Relaxed structures from a DFT study of Cd on Al's site at the Al core of the 30° Shockley partial in AlP (F-43m)

They can include metastable forms and reference structures, such as a clean host or a free molecule. Learned potentials proposed many of the starting structures, and made any amorphous part.

The defect in the dipole's cell (Al287CdP288, charge +1), relaxed in r2SCAN:
576
Lattice="20.7067 -18.9869 0.9243 19.6401 18.9869 -0.847 0 0 15.4947" pbc="T T T"
P 12.066 9.081 -0.366
Al 27.741 9.871 -0.302
P 16.601 5.919 -0.198
P 23.321 5.913 -0.164
Al 18.84 6.705 -0.165
Al 25.545 6.708 -0.22
P 18.814 9.074 -0.184
P 25.519 9.073 -0.226
Al 14.319 9.869 -0.249
Al 21.05 9.86 -0.177
P 14.341 12.243 -0.231
Al 16.588 13.031 -0.156
Al 23.284 13.018 -0.175
P 21.161 2.752 -0.082
Al 23.383 3.546 -0.106
Al 16.667 3.555 -0.131
P 21.054 12.23 -0.147
P 16.653 15.406 -0.072
P 23.312 15.388 -0.104
Al 18.903 16.2 -0.05
Al 14.694 0.403 0.04
Al 21.287 0.385 0.041
P 12.532 -0.444 0.127
Al 25.945 -2.778 0.222
P 30.395 -3.536 0.312
Al 12.556 -2.818 0.272
Al 10.359 -6.076 0.447
Al 30.504 -5.893 0.441
P 10.397 -3.752 0.452
P 8.102 -6.762 0.572
Al 5.884 -2.794 0.68
Cd 32.798 -2.823 0.749
P 5.932 -0.411 0.813
Al 3.774 0.426 0.916
P 39.8 -0.408 1.022
P 33.123 -0.298 1.118
Al 37.581 0.393 1.079
P 4.088 2.781 1.155
Al 6.364 3.55 1.222
P 6.42 5.921 1.323
Al 33.371 3.648 1.382
P 33.36 6 1.444
Al 31.126 0.686 1.478
Al 8.682 6.684 1.499
Al 10.943 9.903 1.548
P 9.253 -0.592 1.611
P 11.03 2.714 1.606
P 31.113 2.973 1.591
P 13.215 5.916 1.647
Al 28.882 6.764 1.607
P 28.872 9.119 1.622
Al 13.269 3.547 1.722
P 26.672 5.936 1.715
Al 15.464 6.704 1.725
P 15.449 9.074 1.698
Al 24.4 9.859 1.718
P 24.397 12.226 1.745
P 17.797 2.757 1.828
P 24.507 2.755 1.838
Al 20.03 3.546 1.841
Al 26.709 3.572 1.761
P 19.965 5.914 1.779
Al 22.196 6.703 1.77
P 22.17 9.071 1.756
Al 17.692 9.864 1.751
P 17.709 12.236 1.78
Al 19.948 13.026 1.799
P 20.006 15.4 1.878
Al 22.241 16.203 1.858
P 15.723 -0.399 2.03
P 22.436 -0.408 1.983
P 29.139 -0.384 1.968
Al 11.358 0.386 1.981
Al 17.944 0.394 1.985
Al 24.657 0.388 1.962
P 18.094 -16.214 2.116
Al 20.331 -15.416 2.081
P 20.327 -3.559 2.106
Al 15.851 -2.767 2.133
Al 22.561 -2.777 2.113
P 20.394 -13.043 2.161
Al 22.636 -12.255 2.171
Al 15.955 -12.22 2.215
P 15.945 -9.857 2.245
P 22.656 -9.881 2.2
Al 18.18 -9.078 2.201
Al 24.901 -9.097 2.243
P 18.153 -6.71 2.187
P 24.893 -6.72 2.218
Al 20.388 -5.929 2.171
P 13.634 -3.57 2.23
P 27.084 -3.547 2.21
Al 29.343 -2.78 2.227
Al 13.676 -5.94 2.267
Al 27.14 -5.931 2.28
Al 9.226 -2.895 2.302
P 29.409 -9.915 2.379
Al 11.469 -9.101 2.375
P 11.455 -6.743 2.408
P 31.668 -6.692 2.412
Al 6.981 -5.978 2.517
Al 33.94 -5.938 2.638
P 7.001 -3.614 2.567
Al 7.242 0.396 2.622
P 34.052 -3.599 2.81
Al 36.262 -2.801 2.823
P 2.748 -0.407 2.864
Al 0.537 0.402 2.915
P 36.424 -0.407 2.995
Al 34.245 0.483 3.052
P 7.544 2.716 3.143
P 34.41 2.833 3.32
Al 32.249 6.757 3.406
Al 9.826 3.46 3.48
P 9.819 5.854 3.463
P 30.005 6.016 3.539
P 12.067 9.077 3.507
Al 29.973 3.677 3.552
Al 12.064 6.69 3.562
P 25.525 9.085 3.646
Al 14.323 9.852 3.631
Al 27.748 9.89 3.566
P 14.406 2.752 3.697
P 27.815 2.789 3.713
Al 16.656 3.541 3.746
P 16.596 5.91 3.676
P 23.323 5.919 3.706
Al 18.837 6.7 3.709
Al 25.545 6.72 3.654
P 18.818 9.071 3.689
Al 21.054 9.862 3.696
P 14.347 12.221 3.654
P 21.069 12.235 3.725
Al 16.591 13.022 3.721
Al 23.302 13.029 3.697
P 21.161 2.754 3.787
Al 23.38 3.552 3.766
P 16.678 15.398 3.822
P 23.362 15.406 3.766
Al 18.913 16.198 3.834
P 19.088 -0.406 3.915
P 25.776 -0.408 3.927
Al 14.539 0.393 3.933
Al 21.303 0.388 3.902
Al 27.968 0.435 3.872
P 21.434 -16.211 4.013
Al 23.682 -15.415 4.024
Al 19.202 -2.773 4.034
P 12.279 -0.408 4.047
Al 17.011 -15.393 4.07
P 17.048 -13.024 4.142
P 23.752 -13.043 4.111
Al 19.285 -12.241 4.106
P 19.293 -9.87 4.136
Al 21.532 -9.088 4.134
P 21.513 -6.716 4.117
Al 17.033 -5.931 4.126
Al 23.755 -5.937 4.141
P 16.978 -3.563 4.065
P 23.692 -3.563 4.074
Al 25.929 -2.781 4.112
Al 26.003 -12.259 4.174
P 26.034 -9.882 4.192
Al 14.829 -9.086 4.194
P 14.806 -6.723 4.188
P 28.295 -6.705 4.242
P 30.565 -3.481 4.236
Al 12.492 -2.773 4.15
P 12.601 -9.88 4.281
Al 28.286 -9.096 4.292
Al 10.306 -5.914 4.328
Al 30.546 -5.888 4.324
P 10.258 -3.509 4.34
P 8.095 -6.734 4.442
Al 5.96 -2.791 4.548
Al 32.862 -2.8 4.646
P 6.227 -0.415 4.639
Al 3.961 0.394 4.763
P 39.742 -0.408 4.898
P 33.081 -0.396 4.962
Al 37.531 0.402 4.95
P 4.121 2.764 5.02
Al 6.384 3.541 5.078
P 6.429 5.916 5.185
Al 33.364 3.657 5.289
P 33.354 6.004 5.337
Al 8.686 6.684 5.365
Al 10.946 9.893 5.422
Al 31.107 0.643 5.486
P 10.986 2.683 5.507
P 31.118 2.937 5.477
P 13.204 5.896 5.524
Al 28.872 6.775 5.486
P 28.868 9.126 5.488
Al 13.246 3.52 5.605
P 26.664 5.941 5.588
Al 15.458 6.686 5.601
Al 22.199 6.7 5.644
P 15.452 9.057 5.574
P 22.171 9.067 5.629
Al 17.694 9.855 5.625
Al 24.4 9.854 5.593
P 24.394 12.22 5.623
P 17.803 2.755 5.697
P 24.491 2.758 5.711
Al 20.034 3.544 5.715
Al 26.691 3.578 5.65
P 19.968 5.911 5.651
P 17.717 12.228 5.652
Al 19.955 13.023 5.669
P 20.024 15.397 5.748
Al 22.255 16.208 5.72
P 15.74 -0.406 5.84
P 29.098 -0.4 5.85
Al 17.956 0.391 5.827
Al 24.618 0.391 5.838
P 22.407 -0.411 5.858
P 18.084 -16.212 5.994
Al 20.324 -15.413 5.958
P 20.389 -13.041 6.036
Al 22.631 -12.248 6.046
Al 20.384 -5.932 6.049
P 20.319 -3.562 5.987
Al 15.85 -2.773 5.989
Al 22.55 -2.779 5.992
Al 15.951 -12.223 6.097
P 15.942 -9.86 6.127
P 22.656 -9.876 6.073
Al 18.177 -9.081 6.079
Al 24.903 -9.094 6.119
P 18.149 -6.713 6.067
P 24.896 -6.718 6.092
Al 13.679 -5.946 6.124
P 13.635 -3.579 6.061
P 27.106 -3.55 6.075
Al 29.363 -2.779 6.128
Al 11.238 0.375 6.066
Al 11.468 -9.106 6.217
P 11.456 -6.749 6.212
Al 27.144 -5.933 6.16
P 29.411 -9.913 6.25
P 31.669 -6.701 6.297
Al 6.978 -5.989 6.403
Al 9.199 -2.89 6.403
Al 33.931 -5.938 6.495
P 6.98 -3.629 6.479
P 33.97 -3.551 6.608
Al 36.247 -2.789 6.674
P 2.77 -0.399 6.666
Al 0.55 0.403 6.741
Al 7.12 0.418 6.711
P 36.399 -0.407 6.875
Al 34.194 0.425 6.988
P 7.506 2.753 7.038
P 9.208 -0.583 7.083
P 34.393 2.79 7.197
P 9.812 5.869 7.338
Al 32.232 6.777 7.293
Al 9.803 3.48 7.367
Al 29.971 3.675 7.441
P 29.993 6.021 7.404
Al 12.063 6.692 7.436
P 12.068 9.079 7.382
Al 27.74 9.872 7.444
P 16.605 5.911 7.548
Al 25.542 6.709 7.537
P 25.518 9.074 7.523
Al 14.323 9.86 7.493
P 14.348 12.238 7.508
P 14.432 2.754 7.567
P 27.807 2.785 7.577
Al 16.67 3.548 7.617
P 23.319 5.913 7.584
Al 18.843 6.699 7.583
P 18.82 9.068 7.563
Al 21.055 9.856 7.571
P 21.061 12.226 7.599
Al 16.599 13.023 7.587
Al 23.29 13.016 7.572
P 23.321 15.387 7.643
Al 27.918 0.425 7.744
P 21.157 2.751 7.666
Al 23.379 3.546 7.65
P 16.666 15.399 7.67
Al 18.916 16.202 7.694
P 19.055 -0.403 7.796
P 25.73 -0.41 7.782
Al 14.696 0.401 7.788
Al 21.281 0.385 7.784
P 21.44 -16.213 7.877
Al 16.991 -15.411 7.948
Al 23.69 -15.417 7.884
P 16.957 -3.557 7.94
P 23.697 -3.567 7.941
Al 19.184 -2.77 7.909
P 12.534 -0.445 7.875
P 17.041 -13.039 8.019
P 23.754 -13.045 7.975
Al 26.008 -12.27 8.042
Al 19.278 -12.249 7.982
P 19.291 -9.878 8.01
Al 21.53 -9.093 8.009
P 21.513 -6.721 7.99
Al 17.021 -5.926 8.001
Al 23.753 -5.939 8.015
Al 12.557 -2.818 8.019
Al 25.935 -2.777 7.981
P 26.035 -9.89 8.064
Al 14.817 -9.078 8.072
P 14.789 -6.711 8.065
P 28.293 -6.712 8.119
P 30.558 -3.489 8.124
P 12.58 -9.849 8.158
Al 28.286 -9.102 8.167
Al 10.359 -6.076 8.194
Al 30.543 -5.891 8.208
P 10.397 -3.752 8.199
P 8.102 -6.761 8.317
Al 5.891 -2.794 8.427
Al 32.833 -2.734 8.525
P 5.934 -0.412 8.558
Al 3.777 0.427 8.661
P 39.791 -0.405 8.754
Al 37.569 0.394 8.811
P 32.977 -0.359 8.872
P 4.09 2.782 8.901
Al 6.366 3.551 8.969
P 6.421 5.922 9.07
Al 33.313 3.627 9.161
P 33.351 5.985 9.2
Al 8.682 6.683 9.246
P 31.084 2.924 9.329
Al 10.945 9.891 9.299
P 9.254 -0.593 9.359
P 11.03 2.712 9.354
P 13.216 5.913 9.394
Al 28.875 6.772 9.362
P 15.456 9.062 9.435
P 28.868 9.126 9.367
Al 13.27 3.544 9.469
Al 26.718 3.562 9.539
P 19.967 5.912 9.529
P 26.67 5.931 9.466
Al 15.467 6.694 9.468
Al 22.199 6.701 9.522
P 22.172 9.069 9.506
Al 17.696 9.858 9.496
Al 24.401 9.858 9.469
P 17.716 12.231 9.523
P 24.399 12.226 9.495
Al 19.954 13.024 9.543
P 29 -0.427 9.648
P 17.799 2.756 9.578
P 24.506 2.756 9.591
Al 20.032 3.544 9.594
P 20.019 15.397 9.617
Al 22.249 16.203 9.602
P 22.414 -0.411 9.731
Al 11.36 0.385 9.729
Al 17.948 0.392 9.736
Al 24.629 0.388 9.72
Al 20.327 -15.418 9.827
P 15.725 -0.399 9.779
P 18.089 -16.218 9.862
P 20.39 -13.046 9.908
Al 22.633 -12.258 9.918
P 22.653 -9.885 9.947
Al 18.174 -9.084 9.949
P 18.148 -6.716 9.934
Al 20.382 -5.933 9.918
P 20.317 -3.564 9.851
P 27.086 -3.567 9.945
Al 15.851 -2.767 9.882
Al 22.547 -2.78 9.856
Al 31.056 0.646 9.921
Al 15.941 -12.23 9.968
P 15.94 -9.866 9.993
Al 24.899 -9.102 9.991
P 24.888 -6.728 9.964
Al 13.675 -5.939 10.016
Al 27.134 -5.941 10.034
P 13.634 -3.569 9.978
Al 29.33 -2.757 9.994
P 29.41 -9.915 10.128
Al 11.466 -9.097 10.126
Al 9.227 -2.896 10.051
P 11.454 -6.739 10.156
P 31.67 -6.704 10.173
Al 6.983 -5.978 10.265
P 7.003 -3.614 10.316
Al 33.934 -5.946 10.361
P 33.985 -3.567 10.42
Al 7.242 0.395 10.37
Al 36.257 -2.791 10.538
P 2.747 -0.407 10.605
P 36.453 -0.416 10.726
Al 0.534 0.402 10.653
Al 34.237 0.369 10.817
P 7.544 2.715 10.89
P 34.391 2.76 11.051
Al 9.825 3.459 11.226
P 9.819 5.851 11.209
Al 32.238 6.761 11.155
Al 30.027 3.684 11.308
P 29.995 6.031 11.284
Al 12.064 6.686 11.309
P 12.067 9.07 11.256
Al 27.748 9.891 11.317
P 14.407 2.752 11.445
P 16.595 5.911 11.425
Al 25.549 6.716 11.406
P 18.817 9.072 11.439
P 25.526 9.083 11.396
Al 14.325 9.844 11.358
Al 21.054 9.863 11.445
P 14.354 12.208 11.364
Al 23.3 13.03 11.446
P 21.165 2.753 11.54
P 27.855 2.759 11.457
Al 16.656 3.542 11.496
Al 23.387 3.548 11.522
P 23.326 5.917 11.459
Al 18.837 6.701 11.458
P 21.067 12.237 11.474
Al 16.592 13.021 11.459
P 16.677 15.395 11.534
P 23.36 15.407 11.516
Al 27.962 0.374 11.621
Al 18.912 16.197 11.561
P 19.091 -0.406 11.669
P 25.743 -0.412 11.675
Al 14.54 0.394 11.682
Al 21.307 0.387 11.661
P 21.434 -16.212 11.755
Al 16.978 -15.42 11.813
Al 23.682 -15.416 11.769
P 16.978 -3.563 11.813
P 23.677 -3.572 11.809
Al 19.202 -2.773 11.783
Al 25.909 -2.78 11.841
P 12.28 -0.408 11.795
P 17.04 -13.044 11.888
P 23.752 -13.044 11.857
Al 19.275 -12.252 11.852
Al 26.003 -12.26 11.922
P 19.287 -9.879 11.883
P 26.034 -9.883 11.939
Al 14.829 -9.085 11.942
Al 21.526 -9.095 11.88
P 14.806 -6.721 11.935
P 21.506 -6.723 11.862
Al 17.033 -5.931 11.874
Al 23.747 -5.943 11.886
Al 12.493 -2.772 11.899
P 12.601 -9.875 12.028
Al 28.286 -9.095 12.042
P 28.297 -6.706 11.991
P 30.569 -3.465 11.978
Al 10.305 -5.912 12.077
Al 30.546 -5.871 12.08
P 10.259 -3.507 12.089
P 8.095 -6.733 12.192
Al 5.959 -2.792 12.296
Al 32.886 -2.78 12.37
P 6.223 -0.416 12.386
Al 3.955 0.393 12.509
Al 31.133 0.635 12.534
P 39.756 -0.411 12.638
Al 37.546 0.394 12.697
P 33.198 -0.437 12.787
P 4.118 2.762 12.767
Al 6.382 3.538 12.825
P 6.427 5.913 12.932
Al 33.346 3.643 13.008
P 33.361 5.998 13.07
Al 8.685 6.681 13.111
P 31.14 2.9 13.218
Al 28.876 6.778 13.229
P 28.868 9.13 13.24
Al 10.942 9.896 13.168
P 10.985 2.683 13.254
P 13.203 5.897 13.273
P 26.672 5.93 13.335
Al 15.455 6.695 13.347
P 15.444 9.067 13.318
Al 24.399 9.855 13.341
P 17.803 2.757 13.447
Al 13.246 3.521 13.353
Al 26.723 3.56 13.377
P 19.968 5.913 13.401
Al 22.199 6.701 13.392
P 22.17 9.069 13.379
Al 17.688 9.861 13.371
P 17.708 12.234 13.399
P 24.392 12.221 13.372
Al 19.947 13.027 13.416
P 24.511 2.754 13.463
Al 20.035 3.546 13.463
P 20.009 15.401 13.491
Al 22.244 16.208 13.466
P 15.741 -0.405 13.589
P 22.422 -0.41 13.62
P 29.195 -0.364 13.556
Al 17.957 0.393 13.579
Al 24.639 0.386 13.599
P 18.085 -16.216 13.73
Al 20.321 -15.416 13.7
P 20.323 -3.561 13.734
Al 15.853 -2.772 13.738
Al 22.555 -2.779 13.737
P 20.388 -13.043 13.781
Al 22.629 -12.251 13.792
Al 15.951 -12.223 13.838
P 22.652 -9.879 13.819
Al 18.178 -9.08 13.825
P 18.15 -6.712 13.814
P 24.889 -6.723 13.835
Al 20.385 -5.931 13.796
P 13.636 -3.577 13.809
P 27.072 -3.552 13.79
Al 29.312 -2.737 13.836
Al 11.236 0.375 13.813
P 15.945 -9.859 13.872
Al 24.898 -9.098 13.865
Al 13.68 -5.944 13.871
Al 27.135 -5.931 13.901
P 29.409 -9.919 13.998
Al 11.468 -9.103 13.963
P 11.457 -6.746 13.96
P 31.67 -6.705 14.041
Al 6.977 -5.989 14.153
Al 33.948 -5.964 14.214
P 6.978 -3.629 14.229
P 34.049 -3.635 14.208
Al 9.197 -2.89 14.152
Al 36.25 -2.804 14.396
P 2.767 -0.399 14.415
Al 0.547 0.4 14.492
Al 7.117 0.417 14.458
P 36.46 -0.421 14.634
Al 34.279 0.446 14.703
P 9.206 -0.582 14.83
P 7.504 2.752 14.786
P 34.425 2.815 14.914
Al 32.242 6.778 15.02
Al 9.801 3.48 15.115
Al 30.003 3.673 15.128
P 9.811 5.868 15.086
P 30.005 6.02 15.148
Al 12.061 6.696 15.184
P 14.43 2.756 15.315
P 27.837 2.786 15.326
Al 28.01 0.424 15.446
P 19.06 -0.401 15.547
P 25.803 -0.405 15.542
P 21.436 -16.215 15.623
Al 23.686 -15.421 15.631
Al 17.011 -15.396 15.686
P 23.75 -13.05 15.722
Al 19.287 -12.241 15.728
P 21.517 -6.716 15.737
Al 17.024 -5.924 15.748
P 16.962 -3.555 15.689
P 23.703 -3.561 15.689
Al 19.19 -2.769 15.657
P 17.053 -13.026 15.762
Al 26.002 -12.277 15.789
P 19.297 -9.871 15.757
P 26.023 -9.901 15.81
Al 14.821 -9.075 15.815
Al 21.535 -9.088 15.756
P 14.792 -6.709 15.812
Al 23.758 -5.935 15.76
P 12.585 -9.847 15.902
Al 28.272 -9.117 15.913
P 28.268 -6.739 15.86
